MgO (magnesium monoxide) (Fm-3m, #225), S replacing O (SO), neutral by DFT (r2SCAN) → on-site force constant of S (in any direction) 21.6 eV/Å²